{"compound": "Nb4Ru2NiAl9", "space_group": "P4mm", "method": "DFT-r2SCAN", "mean atomic volume [Å3/atom]": 15.2}
{"compound": "FePt3", "space_group": "I4/mmm", "system": "-0.75% biaxial strain in the (001) plane", "method": "r2SCAN+rVV10", "net magnetic moment μ [μB per atom]": 1.06, "measured": "unstrained FePt3 (disordered fcc, Fm-3m): saturation moment per atom 1 μB (disordered by cold working, low temperature)"}
{"compound": "orthorhombic Zn3SSeTe", "space_group": "#44", "system": "+1.5% uniaxial strain parallel to [010]", "method": "HSE06@PBE", "calculated bandgap energy [eV]": 1.94}
{"compound": "trigonal Pd2AsTe3", "space_group": "#164", "method": "DFT-PBEsol", "mean atomic volume [Å3/atom]": 22.4}
{"compound": "cubic V6MoFe", "space_group": "#200", "method": "SCAN+rVV10", "formation energy per atom [eV/atom]": -0.02}
{"compound": "Pb2CdS2Se", "space_group": "Imm2", "system": "+1.5% shear strain between [001] and [100]", "method": "DFT-HSE06", "calculated bandgap energy [eV]": 1.03}
{"compound": "trigonal In5AlP5Bi", "space_group": "#156", "method": "GFN1-xTB (tight binding)", "bulk modulus B [GPa]": 60}
{"compound": "monoclinic Co2Pt", "space_group": "#12", "system": "parallel (FM) spin order", "method": "MVS", "net magnetic moment μ [μB per atom]": 1.36}